First-principles data

Mg2NiLi (Fm-3m, no. 225); SCAN; volume: 16 Å^3/atom
Au2CdGeS4 (Pmn2_1, no. 31), (100)-plane biaxial strain: +1.6%; PET-OMat-S (machine-learned potential); volume: 26 Å^3/atom
Fe6Mg2SnPb3 (Imm2, no. 44), at a pressure of 9 GPa; HSE06; volume: 18 Å^3/atom
V8CrMn (C2/m, no. 12); GGA-PBEsol; volume: 12 Å^3/atom